| Formula | Theory | Remark | Rate per path of descending the step by a hop (25 °C) [s⁻¹] | Rate per path of descending the step by a hop (100 °C) [s⁻¹] | Rate per path of descending the step by a hop (250 °C) [s⁻¹] | Rate per path of descending the step by a hop (400 °C) [s⁻¹] |
|---|---|---|---|---|---|---|
| lone Mn adatom at a square-microfaceted A step on Pd(111) | transition-state theory on r2SCAN+rVV10 with PBEsol's prefactor | this method missed its lab check on barriers; the slab's magnetism may be an artefact | 430 | 39000 | 6.5e+06 | 1.1e+08 |
| single Sn atom adsorbed at a close-packed step of Ir(100) | transition-state theory on RPBE with r2SCAN+rVV10's prefactor | the same calculation in r2SCAN+rVV10 missed its lab check on barriers | 0.0016 | 1.8 | 5500 | 470000 |
| lone Pt adatom at a square-microfaceted A step on Ti(0001) | transition-state theory on PBEsol | the same calculation in r2SCAN+rVV10 missed its lab check on barriers; the program warned about an electronic state | 4.8e-13 | 4.1e-08 | 0.018 | 23 |
| single Ni atom adsorbed at a close-packed step of Nb(110) | transition-state theory on RPBE with PBEsol's prefactor | the same calculation in r2SCAN+rVV10 missed its lab check on barriers; the slab's magnetism may be an artefact | 0.00059 | 0.77 | 2800 | 260000 |
| single Mn atom adsorbed at a close-packed step of Pt(100) | transition-state theory on r2SCAN+rVV10 | this method missed its lab check on barriers | 9.3e-05 | 0.20 | 1300 | 170000 |
| lone Ag adatom at a square-microfaceted A step on Au(111) | transition-state theory on PBEsol with r2SCAN+rVV10's prefactor | the same calculation in r2SCAN+rVV10 missed its lab check on barriers | 2.6e+06 | 3.8e+07 | 7.9e+08 | 4.2e+09 |
| one adsorbed chromium atom at a step with a triangular microfacet (B type) on the (111) surface of copper | transition-state theory on r2SCAN+rVV10 | this method missed its lab check on barriers | 1600 | 100000 | 1.2e+07 | 1.7e+08 |
| lone Ni adatom at a square-microfaceted A step on Hf(0001) | transition-state theory on RPBE with PBEsol's prefactor | the same calculation in r2SCAN+rVV10 missed its lab check on barriers; the slab's magnetism may be an artefact | 9.9e-08 | 0.00083 | 25 | 7500 |